{"formula": "(N₂)_S in free-standing monolayer 2H-WS₂", "xc": "rev-vdW-DF2", "most stable charge with Fermi level in mid gap [e]": 0.00}